Task: estimate the HSE06 result for Lu<sub>2</sub>Sr<sub>2</sub>BaO<sub>5</sub>Te (space group I4mm, #107).
Answer: formation energy -3.02 eV per atom

Task: estimate the HSE06 result for Ag<sub>2</sub>Pd<sub>3</sub>Pt (space group P2<sub>1</sub>/m, #11) (remark: doubtful: it includes the strain energy of another functional's geometry).
Answer: formation energy -0.06 eV per atom

Task: estimate the r2SCAN result for AlMoV<sub>2</sub> (space group P4<sub>2</sub>/mmc, #131).
Answer: formation energy -0.20 eV per atom

Task: estimate the BEEF-vdW result for Bi<sub>2</sub>In<sub>2</sub>CuAg (space group F222, #22) (remark: doubtful: it includes the strain energy of another functional's geometry).
Answer: formation energy 0.10 eV per atom

Q: What does r2SCAN+D3(BJ) give for Cu2O3 (space group Fdd2) (remark: doubtful: it relaxed to a cell whose proportions differ from the given one's by over 8%)?
A: The formation energy is -0.55 eV per atom.

Task: estimate the PBEsol result for InZnSc (space group P-62m, #189).
Answer: formation energy -0.38 eV per atom

Task: estimate the r2SCAN result for Zn<sub>3</sub>Cu<sub>2</sub>Ni (space group P-3m1, #164).
Answer: formation energy -0.14 eV per atom

Q: What does PET-OMat-S+D3(BJ) (machine-learned potential) give for a sheet of ZrPtSSe3 (space group Cm) (1 layer)?
A: The formation energy is -0.72 eV per atom.

Task: estimate the WC result for RuMo<sub>2</sub>Ti<sub>2</sub> (space group I4/mmm, #139) (remark: doubtful: it includes the strain energy of another functional's geometry).
Answer: formation energy -0.44 eV per atom

Task: estimate the PBEsol result for Yb4H4BrCl3 (space group I4mm) (remark: doubtful: it relaxed to a cell whose proportions differ from the given one's by over 8%).
Answer: formation energy -1.49 eV per atom

Q: What does LDA give for NbTiO<sub>4</sub> (space group I4<sub>1</sub>md, #109) (remark: doubtful: it includes the strain energy of another functional's geometry)?
A: The formation energy is -3.23 eV per atom.

Q: What does PBEsol give for ordered Sr<sub>0.5</sub>Ca<sub>1.5</sub>Zn (space group P4mm, #99)?
A: The formation energy is -0.14 eV per atom.